DFT results

amorphous SiO2 with 4.1 OH per nm², band of the antisymmetric C-H stretch of CH3 bonded to N (the lower in wavenumber of 2 such; 2 modes per cell) at the reacting site before the step (O)2Hf(NEtMe)2* + H2O → (O)2Hf(NEtMe)(OH)* + HNEtMe (earlier: Hf(NEtMe)4 binds at O-H and loses NEtMe as HNEtMe, then the grafted group loses NEtMe as HNEtMe to another O-H), 1.5 nm² cell by rev-vdW-DF2 (remark: not checked against measurements; one small patch, and a learned potential made the glass) → infrared intensity (per cell, field normal to the surface) 6.8 km/mol